{"formula": "baddeleyite (ZrO₂)", "case": "osmium substituting for zirconium (OsZr), spin magnetic moments of 0 and 1 μB in charge states -2 and -3, respectively, metastable in charge state -2", "xc": "HISS", "remark": "a lower electronic state was found; one charge is never the lowest (negative U); one vibration describes it poorly; such values missed their lab check", "S_HR in charge state -2, from the geometry of charge state -3": 93, "effective phonon energy ħΩ in charge state -2, along the -2/-3 configuration coordinate [meV]": 21, "effective phonon energy ħΩ in charge state -3, along the -2/-3 configuration coordinate [meV]": 21}
{"formula": "low quartz (SiO₂)", "case": "silicon interstitial (Siᵢ), spin magnetic moments of 0 and 1 μB in charge states +2 and +1, respectively, metastable in charge state +1", "xc": "r2SCAN", "remark": "one vibration describes it poorly; such values missed their lab check", "S_HR in charge state +2, from the geometry of charge state +1": 50, "effective phonon energy ħΩ in charge state +2, along the +2/+1 configuration coordinate [meV]": 19, "S_HR in charge state +1, from the geometry of charge state +2": 89, "effective phonon energy ħΩ in charge state +1, along the +2/+1 configuration coordinate [meV]": 17, "PL FWHM (0 K, electron capture, initial charge +2) [eV]": 0.53, "full width at half maximum of the emission band at 0 K for hole capture at charge +1 [eV]": 0.50}
{"formula": "β-Si₃N₄", "sg": "#176", "case": "hydrogen-boron pair (Hᵢ–B_Si), spin magnetic moments of 0 and 1 μB in charge states 0 and -1, respectively, metastable in charge state -1", "xc": "DD-r2SCAN", "remark": "it has rearranged away from the named sites; one charge is never the lowest (negative U); one vibration describes it poorly; such values missed their lab check", "S_HR in charge state 0, from the geometry of charge state -1": 16, "effective phonon energy ħΩ in charge state 0, along the 0/-1 configuration coordinate [meV]": 100, "S_HR in charge state -1, from the geometry of charge state 0": 11, "effective phonon energy ħΩ in charge state -1, along the 0/-1 configuration coordinate [meV]": 106, "full width at half maximum of the emission band at 0 K for hole capture at charge -1 [eV]": 0.69}
{"formula": "baddeleyite-type HfO₂", "case": "phosphorus substituting for oxygen (PO), 4-fold Hf-coordinated O site, mean distance 2.20 Å, total magnetic moment 0 μB for q = +5 and 1 μB for q = +4, metastable configuration for q = +5", "xc": "DD-r2SCAN", "remark": "it has rearranged away from the named sites; one charge is never the lowest (negative U); an unsure charge correction; one vibration describes it poorly; such values missed their lab check", "S_HR in charge state +5, from the geometry of charge state +4": 33, "effective phonon energy ħΩ in charge state +5, along the +5/+4 configuration coordinate [meV]": 63, "S_HR in charge state +4, from the geometry of charge state +5": 76, "effective phonon energy ħΩ in charge state +4, along the +5/+4 configuration coordinate [meV]": 31, "PL FWHM (0 K, electron capture, initial charge +5) [eV]": 0.39}